Simulation summary

crystal & symmetry & theory & average plasma frequency ωp [eV] \\
\hline
Ca2ZnGa2 & Cmcm & r2SCAN+rVV10, from the Fermi surface & 4.39 \\
CoWP & Pnma & r2SCAN, from the Fermi surface & 2.61 \\
RhLaGe₃ & I4mm & r2SCAN, from the Fermi surface & 3.97 \\
Fe₂YH & C2/m & r2SCAN, from the Fermi surface & 3.04 \\
Al₂CuCo & Fm3̄m & r2SCAN, from the Fermi surface & 4.41 \\
PdZrSb & Pnma & r2SCAN, from the Fermi surface & 2.49 \\
RuSc₃Y₃Te₂ & P6̄2m & PBE, from the Fermi surface & 1.67 \\
RuNi₂Y₄I₂ & P3̄m1 & r2SCAN+rVV10, from the Fermi surface & 2.27 \\